[r2SCAN ΔSCF on r2SCAN+rVV10 geometries] hydroxylated monoclinic HfO2(-111), with 2.3 terminal OH and 2.3 bridging OH per nm², surface O atom (bonded to 3 Hf, and to Ti of the adsorbate; 1.3 Å below the adsorbate-free surface's top heavy atom) beside the adsorbed product of the step O-Ti(OiPr)3* + H2O → O-Ti(OH)(OiPr)2* + iPrOH (earlier: Ti(OiPr)4 binds at O-H and loses OiPr as iPrOH), coverage 0.76 per nm² (remark: its lab check passed, but had no case like this; the product may have lower forms): O 1s core ionization energy (relative to the vacuum level of the surface with no adsorbate, calibrated using one experimental peak) = 535.12 eV, O 1s CLS relative to the substrate component = -0.09 eV, O 1s core-level shift excluding final-state screening, relative to the same line of the substrate = -0.11 eV, final-state contribution to the O 1s core-level shift relative to the substrate peak = 0.02 eV